Compound  System  Functional  Remark  E_act [eV]  Reverse reaction barrier [eV]
Si(001)-2x1:H  reaction Ge (second layer) + Si (top layer) → Ge (top layer) + Si (second layer) (direct exchange between the top two layers; the two bonded atoms swap places directly, with no adatom or vacancy to help), 2.36 nm² supercell  r2SCAN+rVV10  not checked against measurements; a bare dimer is flat rather than buckled in some state; a higher saddle may lie on the way  3.59  3.49